Simulation summary

According to SOGGA, Hf<sub>3</sub>TaCN<sub>3</sub> (space group No. 221) has a V/N of 11.2 Å3/atom.
At the DFT (LDA) level, MgCu<sub>2</sub>GeTeSe<sub>3</sub> (space group No. 8) shows a V/N of 23.4 Å3/atom.
According to optB88-vdW, Na<sub>4</sub>Cu<sub>2</sub>PSb (space group No. 38) has a V/N of 22.0 Å3/atom.
At the PET-OMAD-S (machine-learned potential) level, MgLu<sub>2</sub>O<sub>4</sub> (space group No. 74) shows a V/N of 13.0 Å3/atom.
According to HISS, ZnSnSb2 (space group I-42d) (-2% uniaxial strain along [110]) has a V/N of 30.8 Å3/atom.
According to DFT-PBEsol, LiYPdGe (space group No. 216) has a V/N of 16.7 Å3/atom.
According to DFT (r2SCAN), TiAu<sub>4</sub> (space group No. 87) (-1.5% uniaxial strain along [100]) has a V/N of 16.9 Å3/atom.
At the hybrid DFT (HSE06) level, ScIr<sub>2</sub>Ga (space group No. 225) (-2% biaxial strain in the (110) plane) shows a V/N of 14.5 Å3/atom.
At the DFT-PBEsol level, LaPdBi<sub>2</sub> (space group No. 129) shows a V/N of 26.4 Å3/atom.
According to DFT-PBEsol, Au<sub>4</sub>CaSb<sub>2</sub> (space group No. 166) has a V/N of 21.5 Å3/atom.
According to DFT-PBEsol, GeSi5N8 (space group F-43m) (at 6 GPa) has a V/N of 8.4 Å3/atom.
At the SCAN level, half-Heusler TaPtGa shows a V/N of 17.7 Å3/atom.